Computed values

| Formula | Space group | System | Functional | Remark | Result |
|---|---|---|---|---|---|
| rhombohedral Pt6Sr2BSb | #166 | Ga_B defect, 1 in every 4 substituted | DFT (r2SCAN) | - | density of states within about 0.4 eV of the Fermi level 0.413 states/eV per atom |
| monoclinic FeCrMn2Mo2 | #12 | - | DFT (r2SCAN) | - | density of states within about 0.4 eV of the Fermi level 1.197 states/eV per atom |
| Ti6NO2 | P-31m | neutral O interstitial, 27-atom cell | SCAN+rVV10 | - | density of states within about 0.4 eV of the Fermi level 0.570 states/eV per atom |
| Ir2SbAsTe2 | P21 | - | MACE-MPA-0 (machine-learned potential) | - | bulk modulus 129 GPa |
| orthorhombic GaIn4P4As(1 0 0) slab | #44 | 8.2 Å slab | TM | - | ionization energy 5.10 eV |
| rhombohedral ZnCu2IrSc4(10-10) slab | #166 | 4.0 Å slab | MACE-MPA-0 (machine-learned potential) | - | surface energy 1.34 J/m2 |
| hexagonal Bi3In2Sb | #187 | - | PET-OMat-S (machine-learned potential) | - | highest zone-centre vibration of the computed cell 95.18 cm⁻¹ |
| hexagonal InNbS2(11-20) slab | #187 | 6.6 Å slab | HSE12s | - | calculated band gap 0.00 eV |
| orthorhombic GaBiO3(0 0 1) slab | #54 | 9.9 Å slab | r2SCAN+SOC | - | ionization energy 4.86 eV |
| Si5C | P2/m | neutral Si vacancy (site 5 of 5), 48-atom cell | GFN1-xTB (tight binding) | - | density of states within about 0.4 eV of the Fermi level 0.190 states/eV per atom |
| rhombohedral HfSe2 (hafnium diselenide) | #166 | - | PET-MAD-S 1.6+D3(BJ) (machine-learned potential) | - | elastic constant C44 6.32 GPa; Poisson's ratio (Hill average) 0.256 |
| monoclinic AuCu3Ba2P8 | #5 | - | DFT-LDA | doubtful: it includes the strain energy of another functional's geometry | formation energy -0.28 eV/atom |